BEEF-vdW gives the (110) surface of Ti3Cu2 (I4/mmm) (8.7 Å film) (remark: doubtful: it includes the strain energy of another functional's geometry) a surface energy σ of 1.75 J/m2. PBEsol predicts that the (112̄0) surface of trigonal SrPb₂Te₃ (P3̄m1) (4.6 Å film) has a surface energy σ of 0.32 J/m2. SevenNet-l3i5 (machine-learned potential) gives the (101̄0) surface of hexagonal Sc₃RuAl₃Sn₂ (P6̄2m) (6.0 Å film) a surface energy σ of 1.00 J/m2. MACE-MPA-0 (machine-learned potential) predicts that the (101̄0) surface of hexagonal Sc₂CoAl₃ (P6₃/mmc) (13.6 Å film) has a surface energy σ of 1.49 J/m2. r2SCAN gives the (110) surface of monoclinic LaRhGe (C2/m) (8.2 Å film) a surface energy σ of 1.38 J/m2. PBEsol predicts that the (110) surface of monoclinic MgAuBiTe₃ (P2₁/m) (7.8 Å film) has a surface energy σ of 0.20 J/m2. PET-OMat-S (machine-learned potential) predicts that the (101̄1) surface of rhombohedral Pd₂CuSn₄ (R3̄m) (3.7 Å film) has a surface energy σ of 0.60 J/m2. r²SCAN+D3(BJ) predicts that the (11-20) surface of Mg2PbS3 (P-3m1) (9.5 Å film) (remark: doubtful: it includes the strain energy of another functional's geometry) has a surface energy σ of 0.90 J/m2.